Compound	Functional	G-modulus [GPa]	E [GPa]
paramontroseite vanadium dioxide	DFT (r2SCAN)	59	145